Compound  Space group  Functional  Near-Fermi-level density of states (DOS, window half-width ≈ 0.2 eV) [states/eV per atom]
Cd1 Pb1 S2  P4/mmm, #123  optB88-vdW  0.142